With r2SCAN, we obtain for Ag2Zn2InGaS6 (P1) a density of 4.596 g/cm³, a mean distance to the nearest neighbour of 2.343 Å, a lattice constant a of 6.844 Å, a lattice constant b of 6.844 Å, a lattice constant c of 6.892 Å and a mean distance from Ga to its 4 nearest neighbours of 2.301 Å.
Calculations on Ca2FeRu3Si2P2 (No. 5) with r2SCAN yield a density of 5.809 g/cm³, a mean distance to the nearest neighbour of 2.448 Å, a lattice constant a of 5.742 Å, a lattice constant b of 9.665 Å, a lattice constant c of 5.742 Å and a β of the conventional cell of 90.31 °.